Calculations on the (100) surface of HfTa2O6 (I4/mmm) (5.3 Å film) with DFT (PBEsol) yield a work function φ of 3.04 eV.